Simulation summary

Task: estimate the rSCAN result for SnSi3 in P-4m2 (remark: doubtful: the cell and its end members may not have kept one structure).
Answer: ΔE_mix vs. I41/amd Sn and I41/amd Si 212.0 meV atom⁻¹